Computed values

HfO2 (amorphous, 6.7 surface OH per nm²), surface Hf atom (bonded to 6 O, and to Cl of the adsorbate; 3.2 Å below the adsorbate-free surface's top heavy atom; one of 2 alike) beside reacted WCl6 (split into Cl5W (on Hf and O) and Cl (on Hf)), coverage 0.84 × 10¹⁴ cm⁻² by r2SCAN ΔSCF on r2SCAN+rVV10 geometries (remark: its lab check passed, but had no case like this; one small patch, and a learned potential made the glass; its calibration, in a metal, may not carry over; other products may be lower; less sure for a transition metal in a compound) => Hf 4f7/2 binding energy (referenced to the vacuum level of the adsorbate-free surface, calibrated to one measured line) 21.23 eV